Calculated properties

At the HISS level, a nearest-neighbor H$_{i}$–Va$_{C}$ pair in cubic diamond (C) (net spin 2 μB at charge -1 and 1 μB at charge -2) (remark: such barriers missed their lab check, and real ones can be far lower) shows a Marcus electron-capture barrier, q = -1 of 1.61 eV.